DFT results

Formula & Space group & System & Theory & Result \\
\hline
GaAlP2 & Pmc21 & (010) surface, 13.3 Å film & PW91 & E$_{vac}$ − E$_{CBM}$ 3.8 eV \\
As$_6$GaIn$_5$ & Cm & (010)-oriented surface, film thickness 13.0 Å & DFT (PBE) & ⟨d$_{NN}$⟩ 2.601 Å; z$_{max}$ − z$_{min}$ of the slab's atomic positions 11.50 Å; shortest nearest-neighbor distance 2.500 Å \\